cuprous bromide-IV [P4/nmm, no. 129], (001) surface by r2SCAN+rVV10 -> electron affinity χ at the slab's level of theory 3.99 eV, E_vac − E_VBM (slab's XC functional) 5.31 eV
AsTeI [P2₁/m, no. 11], (001) surface by r2SCAN+rVV10 -> electron affinity χ at the slab's level of theory 4.56 eV, E_vac − E_VBM (slab's XC functional) 5.58 eV